Calculated properties

| Formula | Space group | System | Method | Remark | Result |
|---|---|---|---|---|---|
| zircon (ZrSiO4) | - | complex formed by an aluminum-for-silicon substitution and a phosphorus-for-silicon substitution, charge +1, spin 1/2, about Cs symmetry, nucleus: Si with 4 O at 1.62 to 1.63 Å, 3.54 Å from the atom with the most spin, mean of 2 alike | HSE | - | atomic spin population (Voronoi partitioning) 0.000 electrons |
| HfZrO4 (hafnium zirconate) | No. 7 | complex formed by a gallium-for-hafnium substitution and a nitrogen-for-oxygen substitution, polar orthorhombic phase, Hf and Zr in alternate (001) planes, charge -1, spin 1/2, on the O site with 2 Hf and 1 Zr at a mean 2.11 Å, about C1 symmetry, nucleus: Hf with 6 O at 2.03 to 2.29 Å and 1 N at 2.22 Å, 2.22 Å from the atom with the most spin | r²SCAN on HSE06 geometries | this charge is never the stable one | atomic spin population (Voronoi partitioning) -0.009 electrons |
| monoclinic hafnium(IV) oxide | No. 14 | complex formed by a tungsten-for-hafnium substitution and an yttrium-for-hafnium substitution, charge 0, spin 1/2, about C1 symmetry, nucleus: Hf with 7 O at 2.04 to 2.33 Å, 3.42 Å from the atom with the most spin | PBEsol on HSE06 geometries | - | atomic spin population (Voronoi partitioning) 0.013 electrons |
| sapphire (aluminum(III) oxide) | - | complex formed by a germanium-for-aluminum substitution and a lanthanum-for-aluminum substitution, charge +2, spin 1/2, about C1 symmetry, nucleus: La with 11 O at 2.13 to 3.04 Å, part of the defect, 4.13 Å from the atom with the most spin | DD-PBE0 on HSE06 geometries | - | atomic spin population (Voronoi partitioning) 0.026 electrons |
| w-aluminium nitride | - | complex formed by a silicon-for-aluminum substitution and a zinc-for-aluminum substitution, charge +1, spin 1/2, about C1 symmetry, nucleus: Si with 4 N at 1.74 to 1.79 Å, part of the defect, 3.76 Å from the atom with the most spin | PBEsol on HSE06 geometries | - | atomic spin population (Voronoi partitioning) 0.000 electrons |
| rutile tin(IV) oxide | - | calcium-for-tin substitution, charge 0, spin 1, about C2v symmetry, nucleus: Sn with 6 O at 2.04 to 2.07 Å, 4.73 Å from the atom with the most spin, mean of 4 alike | r²SCAN on HSE06 geometries | - | atomic spin population (Voronoi partitioning) 0.000 electrons |
| monoclinic zirconium(IV) oxide | No. 14 | complex formed by a nitrogen-for-oxygen substitution and a scandium-for-zirconium substitution, charge -1, spin 1/2, on the O site with 4 Zr at a mean 2.21 Å, about C1 symmetry, nucleus: Sc with 6 O at 2.03 to 2.26 Å and 1 N at 2.56 Å, part of the defect, 2.56 Å from the atom with the most spin | DD-PBE0 on HSE06 geometries | this charge is never the stable one | atomic spin population (Voronoi partitioning) 0.022 electrons |
| hafnon (hafnium(IV) silicate) | - | complex formed by a fluorine-for-oxygen substitution and a vacant oxygen site, charge 0, spin 1/2, about Cs symmetry, nucleus: Hf with 7 O at 2.08 to 2.27 Å, 2.98 Å from the atom with the most spin | PBEsol on HSE06 geometries | this charge is never the stable one | atomic spin population (Voronoi partitioning) 0.064 electrons |
| hexagonal lanthanum sesquioxide | No. 164 | complex formed by a germanium-for-lanthanum substitution and the oxygen self-interstitial, charge 0, spin 1/2, about C1 symmetry, nucleus: La with 8 O at 2.39 to 2.82 Å, 2.82 Å from the atom with the most spin, mean of 2 alike | DD-PBE0 on HSE06 geometries | this charge is never the stable one | atomic spin population (Voronoi partitioning) -0.007 electrons |
| diamond cubic elemental silicon | - | complex formed by gallium at a substitutional site and a cobalt interstitial, charge 0, spin 1, about C3v symmetry, nucleus: Ga with 4 Si at 2.35 to 2.45 Å and 1 Co at 2.43 Å, part of the defect, 2.43 Å from the atom with the most spin | PBEsol on HSE06 geometries | - | atomic spin population (Voronoi partitioning) 0.100 electrons |
| α-gallium mononitride | - | complex formed by a zinc-for-gallium substitution and a fluorine interstitial, charge -1, spin 1/2, about Cs symmetry, nucleus: F with 1 Zn at 1.96 Å, 1 N at 2.19 Å and 2 Ga at 2.20 Å, part of the defect, 2.19 Å from the atom with the most spin | PBEsol on HSE06 geometries | - | atomic spin population (Voronoi partitioning) 0.086 electrons |
| diamond-cubic germanium | - | carbon–vacancy pair, at the measured lattice, charge -3, spin 1/2, about Cs symmetry, nucleus: Ge with 1 C at 1.99 Å and 3 Ge at 2.49 to 2.51 Å, 1.99 Å from the atom with the most spin, mean of 3 alike | r²SCAN on HSE06 geometries | - | atomic spin population (Voronoi partitioning) -0.016 electrons |
| cubic Y2O3 | Ia-3 | Cl on O's site, charge -1, spin 1, about C1 symmetry, nucleus: Y with 6 O at 2.23 to 2.36 Å, 5.45 Å from the atom with the most spin | PBEsol on HSE06 geometries | - | atomic spin population (Voronoi partitioning) 0.115 electrons |
| 4H-carborundum | - | complex formed by a sulfur-for-carbon substitution and a fluorine interstitial, 4H polytype, charge 0, spin 1/2, on the hexagonal site of C, about Cs symmetry, nucleus: C with 4 Si at 1.88 to 1.89 Å, 3.55 Å from the atom with the most spin, mean of 2 alike | r²SCAN on HSE06 geometries | probably depends on the cell's size | atomic spin population (Voronoi partitioning) 0.005 electrons |
| zincblende indium monophosphide | No. 216 | complex formed by a tin-for-indium substitution and a vacant phosphorus site, charge +1, spin 1/2, about Cs symmetry, nucleus: In with 4 P at 2.55 to 2.57 Å, 7.22 Å from the atom with the most spin | HSE | this charge is never the stable one | atomic spin population (Voronoi partitioning) 0.006 electrons; s-projected spin magnetization within the atom's PAW sphere 0.002 electrons; net p-electron spin within the atom's projector augmented-wave sphere 0.003 electrons; d-projected spin magnetization within the atom's PAW sphere 0.001 electrons |
| anatase titanium(IV) oxide | No. 141 | chromium-for-titanium substitution, charge +1, spin 1/2, about Cs symmetry, nucleus: Cr with 6 O at 1.63 to 2.07 Å, part of the defect and with the most spin | r²SCAN on HSE06 geometries | - | atomic spin population (Voronoi partitioning) 1.103 electrons |
| rutile germanium(IV) oxide | No. 136 | cobalt-for-germanium substitution, charge -2, spin 3/2, about D2h symmetry, nucleus: Co with 6 O at 2.01 Å, part of the defect and with the most spin | HSE | - | atomic spin population (Voronoi partitioning) 2.718 electrons; s-projected spin magnetization within the atom's PAW sphere 0.005 electrons; net p-electron spin within the atom's projector augmented-wave sphere 0.010 electrons; d-projected spin magnetization within the atom's PAW sphere 2.697 electrons |
| tetragonal strontium titanium trioxide | No. 140 | technetium-for-titanium substitution, charge +1, spin 1, about C1 symmetry, nucleus: Ti with 6 O at 1.89 to 2.01 Å, 3.91 Å from the atom with the most spin | PBEsol on HSE06 geometries | some of the distortion may be the host's own | atomic spin population (Voronoi partitioning) 0.040 electrons |
| zincblende gallium monophosphide | - | antimony-for-gallium substitution, charge -1, spin 1/2, about C3v symmetry, nucleus: P with 4 Ga at 2.34 to 2.36 Å, 5.51 Å from the atom with the most spin, mean of 3 alike | PBEsol on HSE06 geometries | - | atomic spin population (Voronoi partitioning) 0.010 electrons |
| bixbyite diindium trioxide | - | complex formed by a molybdenum-for-indium substitution and a silicon-for-indium substitution, charge +2, spin 1, on the In site with 6 O at a mean 2.19 Å and the In site with 6 O at a mean 2.19 Å, about C1 symmetry, nucleus: Mo with 6 O at 1.92 to 2.27 Å, part of the defect and with the most spin | PBEsol on HSE06 geometries | - | atomic spin population (Voronoi partitioning) 1.174 electrons |
| α-quartz silicon(IV) oxide | No. 154 | complex formed by a zirconium-for-silicon substitution and a copper interstitial, charge +2, spin 1/2, about C1 symmetry, nucleus: Zr with 4 O at 1.88 to 2.06 Å, part of the defect, 3.0 Å from the atom with the most spin | PBEsol on HSE06 geometries | - | atomic spin population (Voronoi partitioning) -0.003 electrons |
| C (carbon) | No. 227 | complex formed by boron at a substitutional site and oxygen at a substitutional site, charge 0, spin 1/2, about Cs symmetry, nucleus: C with 4 C at 1.48 to 1.55 Å, 1.48 Å from the atom with the most spin | r²SCAN on HSE06 geometries | - | atomic spin population (Voronoi partitioning) -0.008 electrons |
| cubic gallium monoarsenide | - | complex formed by antisite arsenic on the gallium sublattice and a hydrogen interstitial, charge 0, spin 1/2, about C3v symmetry, nucleus: Ga with 4 As at 2.45 Å, 6.08 Å from the atom with the most spin, mean of 3 alike | HSE | this charge is never the stable one | atomic spin population (Voronoi partitioning) 0.004 electrons; s-projected spin magnetization within the atom's PAW sphere 0.001 electrons; net p-electron spin within the atom's projector augmented-wave sphere 0.003 electrons |
| zincblende SiGe | - | cobalt-for-silicon substitution, an ordered alloy, charge 0, spin 1/2, about C3v symmetry, nucleus: Co with 4 Ge at 2.35 to 2.40 Å, part of the defect and with the most spin | DD-PBE0 on HSE06 geometries | may be spin-contaminated | atomic spin population (Voronoi partitioning) 1.432 electrons |